Computed values

Task: estimate the HSE06 result for MoOBr2I2 in C2/m.
Answer: density of states within about 0.2 eV of the Fermi level 0.138 states/eV per atom

Q: What does r2SCAN+SOC give for C6 Hf1 Ta3 V2 in P4mm, #99?
A: The volume is 11 Å³/atom.

Task: estimate the HSE06 result for Mo1 Nb1 in C2/m, #12.
Answer: calculated band gap 0.0 eV

Task: estimate the r2SCAN+D3(BJ)-ATM result for Ag1 In1 Zr6 in Pm3̄, #200.
Answer: volume 22 Å³/atom